Q: What does HSE06 give for La4Co3IrGe4 in I-42m, No. 121 (remark: doubtful)?
A: The energy of mixing from LaCoGe and LaIrGe in the P4/nmm structure is 33.47 meV/atom.